{"formula": "Zn6As5", "sg": "R-3c", "xc": "r²SCAN", "absorptive part of the interband relative permittivity at 0.5 eV": 18, "absorptive part of the interband relative permittivity at 0.75 eV": 9.5, "absorptive part of the interband relative permittivity at 1 eV": 5.9, "absorptive part of the interband relative permittivity at 1.25 eV": 4.4, "absorptive part of the interband relative permittivity at 1.5 eV": 3.5, "absorptive part of the interband relative permittivity at 2 eV": 4.3}
{"formula": "Sc2HfN3", "sg": "P-3m1", "xc": "r²SCAN", "lightness in the CIE L*a*b* color space": 45, "CIELAB a*": 69, "CIELAB b*": -1, "chroma C*": 69}
{"formula": "CsSrPdF6", "sg": "Imma", "xc": "HSE06", "theoretical bandgap [eV]": 3.25}
{"formula": "KCaReH9", "sg": "Pnma", "xc": "r²SCAN", "C_abs/V of a small sphere in water (400–700 nm) [μm²/μm³]": 16, "C_abs/V of a small sphere in water (700–1350 nm) [μm²/μm³]": 7.3}
{"formula": "Ca2FeNbO6", "sg": "P21/c", "xc": "r²SCAN+U", "electron density-of-states effective mass [m0]": 3.9, "effective density of states in the conduction band at 300 K [cm^-3]": 1.9e+20, "ΔE to next CB (same spin) [eV]": 0.00, "hole effective mass mp* [m0]": 3.0, "density-of-states mass md* for holes [m0]": 3.8, "valence-band effective DOS at 300 K [cm^-3]": 1.9e+20}
{"formula": "Ni3Ir2Pt2", "sg": "C2/m", "xc": "r²SCAN", "⟨μ_spin(Ir)⟩ including induced moments [Bohr magnetons]": 0.46, "⟨μ_spin(Pt)⟩ including induced moments [Bohr magnetons]": 0.27}
{"formula": "LaY2Te3", "sg": "P-3m1", "xc": "r²SCAN+rVV10", "product of resistivity and electron mean free path along the least favourable axis [×10⁻¹⁶ Ω m²]": 15.0}
{"formula": "Sc5MgZn6", "sg": "Immm", "xc": "r²SCAN", "average volume of scandium atoms by Bader partitioning [Å^3]": 12.3, "average volume of magnesium atoms by Bader partitioning [Å^3]": 6.4, "average volume of zinc atoms by Bader partitioning [Å^3]": 25.1}